First-principles data

[PBEsol on HSE06 geometries] gallium nitride, Co_Ga defect, charge 0, spin 2, about Cs symmetry, nucleus: Ga with 4 N at 1.94 to 1.96 Å, 3.18 Å from the atom with the most spin (remark: not a gapped ground state in this method; the isotropic part lacks core polarization): isotropic hyperfine parameter a(⁶⁹Ga) = 3.10 MHz, Ga-69 dipolar hyperfine constant A_dip (A∥ = A_iso + 2A_dip) = 1.50 MHz